Simulation summary

* hydroxylated monoclinic HfO2(-111), with 2.3 terminal OH and 2.3 bridging OH per nm², surface Hf atom (bonded to 6 O, and to Cl of the adsorbate; 1.8 Å below the adsorbate-free surface's top heavy atom) beside the adsorbed product of the step O-H* + VOCl3 → O-VOCl2* + HCl, coverage 0.76 per nm²: HSE06 ΔSCF on r2SCAN+rVV10 geometries (remark: its lab check passed, but had no case like this; its calibration, in a metal, may not carry over; the product may have lower forms; less sure for a transition metal in a compound) core-level Hf 4f7/2 binding energy (from the vacuum level of the adsorbate-free surface, calibrated to one measured line) 21.41 eV